Simulation summary

- Pd6Ge2Si [P-6]: DFT-PBEsol (remark: without LO-TO splitting) highest Γ-point phonon frequency 326 cm⁻¹
- cubic Cs3AuO (cesium auride oxide) [Pm-3m, No. 221]: M06-HF calculated band-gap energy 6.58 eV
- Nb2Re3 [C2/m]: BLYP formation energy from the elements -0.08 eV atom⁻¹
- Sc6Al2NO [Fm-3m]: DFT-r2SCAN theoretical density 3.478 g/cm³, avg. NN distance rNN 2.364 angstrom, cell parameter a 8.774 angstrom, mean bond length between the N site and its 6 nearest neighbours 2.175 angstrom
- ScMg3 [P63/mmc]: DFT-PBEsol intrinsic resistivity at 300 K 22.8 uOhm cm
- rhombohedral Zn5S3SeTe [R3m, No. 160]: DFT-HSE06 calculated band-gap energy 1.18 eV
- SrNiRuGe2 [I-4m2], -3% biaxial strain in the (001) plane: DFT-HSE06 volume 18.0 Å³ per atom
- monoclinic HfSnS4 [C2/c, No. 15]: DFT (LDA) average electron effective mass 0.60 m₀
- MnHfH6 [R-3m]: DFT-r2SCAN (remark: without LO-TO splitting) highest Γ-point phonon frequency 1972 cm⁻¹
- orthorhombic CuAg2SbTe4 [Cmmm, No. 65]: DFT (LDA) (remark: doubtful: it includes the strain energy of another functional's geometry) formation energy from the elements 0.01 eV atom⁻¹
- tetragonal InAsO4 (indium arsenate) [I41/amd, No. 141]: DFT-HSE06 average electron effective mass 0.26 m₀
- AuIn [P63/mmc]: DFT-r2SCAN formation energy from the elements -0.28 eV atom⁻¹; vs experiment: AuIn (phase not stated): formation enthalpy = -10.8 kcal/mol (298.15 K)